Li₂TlBi (P6₃/mmc) | HSE06 with spin-orbit coupling | HSE06 separation of the Weyl nodes closest to the Fermi level 0.00 Å⁻¹ | log₁₀ of the HSE06 free-electron density n (cm⁻³) at 300 K 19.8
BaIn₂BiSb (R3̄m) | HSE06 with spin-orbit coupling | HSE06 separation of the Weyl nodes closest to the Fermi level 0.00 Å⁻¹ | log₁₀ of the HSE06 free-electron density n (cm⁻³) at 300 K 16.7